First-principles data

CdZn2Te3 (Cc), under biaxial strain of +1.5% in the (001) plane, other dimensions fixed by LDA → elastic strain energy 4.902 meV per atom, average of the two in-plane principal stresses (tension taken as positive) 1.714 GPa
PdAl2 (Fm-3m), under biaxial strain of +3.6% in the (001) plane, other dimensions fixed by PET-MAD-S 1.6 (machine-learned potential) → elastic strain energy 31.61 meV per atom, average of the two in-plane principal stresses (tension taken as positive) 7.563 GPa
MgZnO2 (P4/mmm), under uniaxial strain of +1.5% in the [110] direction by PET-MAD-S 1.6 (machine-learned potential) → elastic strain energy 1.293 meV per atom, σ (uniaxial, tension positive) 2.822 GPa
Mg3Cd3Se2Te4 (P3m1), -1% biaxial strain in the (0001) plane by PBEsol → elastic strain energy 1.369 meV per atom, average of the two in-plane principal stresses (tension taken as positive) -0.706 GPa
MnAl (Pm-3m), -0.8% (110) biaxial strain by LDA (remark: doubtful) → elastic strain energy 1.653 meV per atom
TiTaMnNi (F-43m), +1% biaxial strain in the (001) plane, other dimensions held by PET-MAD-S 1.6 (machine-learned potential) → elastic strain energy 2.808 meV per atom, average of the two in-plane principal stresses (tension taken as positive) 3.263 GPa
Al2In2PAsSb2 (Cm), -1.5% uniaxial deformation along [100], cell otherwise fixed by PBEsol → elastic strain energy 2.128 meV per atom, σ (uniaxial, tension positive) -1.654 GPa
Sc2ZrIn (P4/mmm), +1% (001) biaxial strain by PET-OMAD-S (machine-learned potential) (remark: doubtful: it relaxed to a cell whose proportions differ from the given one's by over 8%) → elastic strain energy 0.661 meV per atom, average of the two in-plane principal stresses (tension taken as positive) 0.502 GPa
SnGe5N8 (F-43m), +1.6% (001) biaxial strain by PBEsol → elastic strain energy 5.290 meV per atom, average of the two in-plane principal stresses (tension taken as positive) 4.931 GPa
CaMg2Bi2 (P-3m1), +1.5% (0001) biaxial strain by PET-OMAD-S (machine-learned potential) → elastic strain energy 3.223 meV per atom, average of the two in-plane principal stresses (tension taken as positive) 1.155 GPa
HfO2 (Pca2_1), under uniaxial strain of -4.5% in the [001] direction by r2SCAN → elastic strain energy 25.29 meV per atom, σ (uniaxial, tension positive) -15.39 GPa
SiC (P3m1), +3% uniaxial strain along [11-20], other dimensions held by Vashishta (force field) → elastic strain energy 10.86 meV per atom, σ (uniaxial, tension positive) 10.78 GPa
Al4PAs2Sb (P-42m), +2.4% uniaxial deformation along [110], cell otherwise fixed by GAM → elastic strain energy 4.929 meV per atom, σ (uniaxial, tension positive) 2.707 GPa
Ge7Si (Cm), shear strain of +6.75% between the [100] and [010] directions by r2SCAN+D3(BJ) → elastic strain energy 15.17 meV per atom, τ 3.226 GPa
InGaS2 (Pmn2_1), under uniaxial strain of -1.6% in the [010] direction by r2SCAN → elastic strain energy 1.649 meV per atom, σ (uniaxial, tension positive) -1.381 GPa
AgSnSb (F-43m), +2.25% uniaxial deformation along [001], cell otherwise fixed by r2SCAN → elastic strain energy 3.517 meV per atom, σ (uniaxial, tension positive) 1.850 GPa
K2NiF4-type Ba2ZrO4, +2% uniaxial deformation along [100], cell otherwise fixed by rigid-ion Morse (force field) → elastic strain energy 5.149 meV per atom, σ (uniaxial, tension positive) 4.655 GPa
LiO (P-6m2), shear strain of +4.5% between the [0001] and [11-20] directions by PBEsol → elastic strain energy 0.580 meV per atom, τ 0.502 GPa
TaAu (P4/nmm), under uniaxial strain of +2.4% in the [100] direction by PET-OMAD-S (machine-learned potential) → elastic strain energy 4.354 meV per atom, σ (uniaxial, tension positive) 3.102 GPa
TiIr (Cmmm), +1.5% biaxial strain in the (001) plane, other dimensions held by MACE-MPA-0 (machine-learned potential) → elastic strain energy 10.00 meV per atom, average of the two in-plane principal stresses (tension taken as positive) 6.877 GPa
ScGaAl2N4 (P3m1), under uniaxial strain of -1.5% in the [0001] direction by mBEEF → elastic strain energy 2.153 meV per atom, σ (uniaxial, tension positive) -3.967 GPa
CsK4CuO2Se (P4/mmm), under uniaxial strain of -1.5% in the [001] direction by MACE-MPA-0 (machine-learned potential) → elastic strain energy 1.165 meV per atom, σ (uniaxial, tension positive) -0.869 GPa
Hg3ZnS2Te2 (Pmm2), +1.2% (001) biaxial strain by Stillinger-Weber (force field) → elastic strain energy 1.325 meV per atom, average of the two in-plane principal stresses (tension taken as positive) 0.634 GPa
Zn2SiO4 (I-42m), under uniaxial strain of +1% in the [001] direction by LDA+U → elastic strain energy 0.156 meV per atom, σ (uniaxial, tension positive) 0.527 GPa
rhombohedral Bi2Se3, under uniaxial strain of -3% in the [0001] direction by r2SCAN+D3(BJ) → elastic strain energy 2.611 meV per atom, σ (uniaxial, tension positive) -0.987 GPa
wurtzite InAs (P6_3mc), under uniaxial strain of -0.8% in the [0001] direction by vdW-DF2 → elastic strain energy 0.481 meV per atom, σ (uniaxial, tension positive) -0.581 GPa
InGa4P5 (R3m), under uniaxial strain of +1% in the [0001] direction by SG4 → elastic strain energy 0.897 meV per atom, σ (uniaxial, tension positive) 1.470 GPa
RuIn3 (P4_2/mnm), shear strain of +3.6% between the [001] and [110] directions by PET-MAD-S 1.6 (machine-learned potential) → elastic strain energy 6.510 meV per atom, τ 2.547 GPa
CaIn2SnO6 (R3), +1.5% (10-10) biaxial strain by MACE-MPA-0 (machine-learned potential) → elastic strain energy 3.874 meV per atom, average of the two in-plane principal stresses (tension taken as positive) 3.025 GPa
CoPt8 (I4/mmm), +1.5% (001) biaxial strain by MEAM (force field) → elastic strain energy 4.503 meV per atom, average of the two in-plane principal stresses (tension taken as positive) 3.132 GPa
ZrSi2C3 (Imm2), under uniaxial strain of +1.5% in the [010] direction by PET-OMAD-S (machine-learned potential) → elastic strain energy 1.609 meV per atom, σ (uniaxial, tension positive) 2.720 GPa
Ti2Sn (P6_3/mmc), -1.5% (0001) biaxial strain by HSE12 → elastic strain energy 9.011 meV per atom, average of the two in-plane principal stresses (tension taken as positive) -5.536 GPa